1. cubic AgH6MnNa in F-43m, No. 216: WC magnetic moment per atom 0.33 μ_B/atom